Computed values

CuIr2Sc3 in P4/mmm, #123, V(Sc)[0] center (8-fold site), 24-atom supercell, referenced to the pure elements by HSE (remark: doubtful: it includes the strain energy of another functional's geometry) => defect formation enthalpy ΔH_f 4.63 eV
GaAu2BaSi in P4/nmm, #129, V(Ga)[0] center, 30-atom supercell, referenced to the pure elements by HSE (remark: doubtful: it includes the strain energy of another functional's geometry) => defect formation enthalpy ΔH_f 1.07 eV
GaIn4B2As7 in Imm2, #44, V(In)[0] center (site 1 of 2), 28-atom supercell, referenced to the pure elements by PET-MAD-S 1.6+D3(BJ) (machine-learned potential) => defect formation enthalpy ΔH_f 2.91 eV
Ti5NbC6 in P-3m1, #164, O(i)[0] center, 48-atom supercell, referenced to the pure elements by HSE (remark: doubtful: it includes the strain energy of another functional's geometry) => defect formation enthalpy ΔH_f 2.39 eV
GaAl2P2As in Cm, neutral P vacancy (next to 3 Al and 1 Ga), 36-atom cell, from the pure elements by MACE-MPA-0 (machine-learned potential) => defect formation enthalpy ΔH_f 3.36 eV
Sn3Si5 in Pm, #6, O(i)[0] center, supercell of 32 atoms, under tin-rich conditions by rev-vdW-DF2 (remark: doubtful: it includes the strain energy of another functional's geometry) => defect formation enthalpy ΔH_f -2.85 eV
Zn2Sr2Sb2O in P6_3/mmc, #194, V(Sr)[0] center (6-fold site), 42-atom supercell, referenced to the pure elements by PET-OMat-S (machine-learned potential) => defect formation enthalpy ΔH_f 3.30 eV
MoTa3 in Immm, #71, V(Ta)[0] center (site 2 of 2), supercell of 36 atoms, under tantalum-rich conditions by HSE (remark: doubtful: it includes the strain energy of another functional's geometry) => defect formation enthalpy ΔH_f 3.76 eV
Zn3Pd2Sr2 in C2/m, #12, B(i)[0] center, 28-atom supercell, referenced to the pure elements by GGA-PBEsol => defect formation enthalpy ΔH_f 1.60 eV
Ga7InTe2Se6 in P3m1, #156, In(i)[0] center, 48-atom supercell, referenced to the pure elements by DFT-LDA (remark: doubtful: it includes the strain energy of another functional's geometry) => defect formation enthalpy ΔH_f 0.97 eV
TiSiC2 in P-4m2, #115, H(i)[0] center, 32-atom supercell, referenced to the pure elements by r²SCAN => defect formation enthalpy ΔH_f 0.84 eV
YCrO4F in C2/m, neutral Cr vacancy, 28-atom cell, from the pure elements by HSE (remark: doubtful) => defect formation enthalpy ΔH_f 9.17 eV
ZrP in R3m, neutral P vacancy (site 2 of 2), 28-atom cell, P-rich by PET-OMAD-S (machine-learned potential) => defect formation enthalpy ΔH_f 3.52 eV
Ti2NbHfO8 in Immm, #71, Hf(Ti)[0] center, 36-atom supercell, referenced to the pure elements by r²SCAN+rVV10 (remark: doubtful: it includes the strain energy of another functional's geometry) => defect formation enthalpy ΔH_f -1.17 eV
TiSi7C8 in Cm, #8, C(Si)[0] center (site 5 of 7), 64-atom supercell, referenced to the pure elements by r²SCAN+D3(BJ)-ATM (remark: doubtful: the cell isn't fully relaxed) => defect formation enthalpy ΔH_f 4.07 eV
AlGa6Mg in P4/mmm, #123, V(Al)[0] center, 32-atom supercell, referenced to the pure elements by PBEsol+D3(BJ) (remark: doubtful: it includes the strain energy of another functional's geometry) => defect formation enthalpy ΔH_f 0.40 eV
Pb3Zr5Se in P6_3/mcm, #193, Zr(Pb)[0] center, 36-atom supercell, referenced to the pure elements by DFT-LDA (remark: doubtful: it includes the strain energy of another functional's geometry) => defect formation enthalpy ΔH_f 1.78 eV
In3Se2 in R-3m, neutral Se-on-In antisite (next to 3 In and 3 Se), 35-atom cell, In-rich by GGA-PBEsol => defect formation enthalpy ΔH_f 1.07 eV
ZnBa2Si3 in Fmmm, #69, V(Si)[0] center (site 1 of 2), 24-atom supercell, referenced to the pure elements by HSE (remark: doubtful: it includes the strain energy of another functional's geometry) => defect formation enthalpy ΔH_f 2.28 eV
Al5Ga5CdO16 in Cm, #8, V(Ga)[0] center (site 1 of 4), 27-atom supercell, referenced to the pure elements by r²SCAN+D4 => defect formation enthalpy ΔH_f 9.36 eV
Ca5Ge3 in I4/mcm, #140, V(Ca)[0] center (4-fold site), supercell of 32 atoms, under germanium-rich conditions by optB88-vdW (remark: doubtful: it includes the strain energy of another functional's geometry) => defect formation enthalpy ΔH_f 0.87 eV
Ni3La2P4 in P-4m2, #115, V(Ni)[0] center (site 2 of 3), 36-atom supercell, referenced to the pure elements by r²SCAN => defect formation enthalpy ΔH_f 0.90 eV
ZrHf5C3N3 in Amm2, #38, C(N)[0] center (next to 5 Hf and 1 Zr), 24-atom supercell, referenced to the pure elements by optB88-vdW (remark: doubtful: it includes the strain energy of another functional's geometry) => defect formation enthalpy ΔH_f 1.79 eV
Sn2ZnCd3O8 in Pm, #6, V(Sn)[0] center (site 2 of 2), 28-atom supercell, referenced to the pure elements by MACE-MPA-0+D3(BJ) (machine-learned potential) => defect formation enthalpy ΔH_f 10.79 eV
MnRuFeGa in R3m, neutral Ga vacancy, 32-atom cell, from the pure elements by r²SCAN => defect formation enthalpy ΔH_f 2.77 eV
AgScNa2F6 in R3, #146, F(i)[0] center, 30-atom supercell, referenced to the pure elements by r²SCAN+D3(BJ)-ATM (remark: doubtful: it includes the strain energy of another functional's geometry) => defect formation enthalpy ΔH_f -1.07 eV
Al4CuPt3Ca2 in P-4m2, #115, V(Ca)[0] center, 30-atom supercell, referenced to the pure elements by r²SCAN+SOC (remark: doubtful: it includes the strain energy of another functional's geometry) => defect formation enthalpy ΔH_f 3.33 eV
Hf5TaC2 in P3m1, neutral O interstitial, 32-atom cell, from the pure elements by r²SCAN (remark: doubtful) => defect formation enthalpy ΔH_f -6.23 eV
Ga5In3N8 in Pm, #6, V(N)[0] center (site 6 of 8), 32-atom supercell, referenced to the pure elements by HSE (remark: doubtful: it includes the strain energy of another functional's geometry) => defect formation enthalpy ΔH_f 2.71 eV
Au4In2Sb in P21/m, neutral In interstitial, 28-atom cell, from the pure elements by r²SCAN+D3(BJ)-ATM (remark: doubtful: it includes the strain energy of another functional's geometry) => defect formation enthalpy ΔH_f 0.67 eV
InGaAl4Sb6 in Pm, neutral In vacancy, 48-atom cell, from the pure elements by r²SCAN (remark: doubtful) => defect formation enthalpy ΔH_f 2.57 eV
ZnMg2BN3 in P6_3/mmc, #194, V(N)[0] center (5-fold site), 42-atom supercell, referenced to the pure elements by r²SCAN => defect formation enthalpy ΔH_f 3.52 eV